Computed values

Formula & Symmetry & Case & Theory & V/N [Å3/atom] \\
\hline
CsBa2BiI2 & P-3m1 & - & r2SCAN+rVV10 & 49.0 \\
TiMoTe2S2 & R-3m & - & r2SCAN+rVV10 & 22.4 \\
Pb₂UO₅ & No. 61 & - & HSE06+D3 & 16.6 \\
hafnium diarsenide & No. 58 & - & r2SCAN meta-GGA & 19.2 \\
Ni₃AsTe₂ & No. 194 & - & r2SCAN meta-GGA & 18.7 \\
Ba3Mo2O8 & C2 & - & r2SCAN+U & 16.9 \\
BaMg₁₅Zn₁₆Te₃₂ & No. 22 & - & HSEsol & 31.0 \\
BaMg₂Ir₂ & No. 129 & - & r2SCAN+rVV10 & 20.6 \\
RbNaTl₂V₂O₇ & No. 143 & - & r2SCAN meta-GGA & 17.1 \\
Mg9Ge2S8 & R3m & - & r2SCAN meta-GGA & 22.8 \\
Os4HgSb12 & Im-3 & - & r2SCAN meta-GGA & 24.5 \\
In₄ZrSe₂S₆ & No. 160 & - & r2SCAN+rVV10 & 24.2 \\
radium nitrate & No. 11 & no spin & r2SCAN+rVV10 & 15.4 \\
Li₂MgGa₄Te₈ & No. 1 & - & r2SCAN meta-GGA & 31.3 \\
ZnFeCr₄O₈ & No. 22 & - & r2SCAN+U & 10.4 \\
ZrZnGa2 & I4/mmm & - & r2SCAN meta-GGA & 16.9 \\